DFT results

## MgHfNi2 (space group Fm-3m)
r2SCAN results
lowest zone-center optical phonon frequency (negative if imaginary): 137.9 cm-1

## Br1 Co1 O6 Sr1 (space group P312), under uniaxial strain of -1% in the [0001] direction
DD-RSH-CAM results
calculated minimum direct energy gap: 4.943 eV